Formula  Symmetry  Functional  Remark  Result
TlAg$_7$  Fm$\bar{3}$m  WC  doubtful: the k-mesh, or the interpolation on it, may be too coarse  density of states within about 0.2 eV of the Fermi level 0.224 states/eV per atom
Pb$_2$Co$_2$Ba  I4/mmm  MS0  -  density of states within about 0.2 eV of the Fermi level 0.799 states/eV per atom; spin polarisation near the Fermi level -43.24 %; largest spin moment on one atom 1.822 μB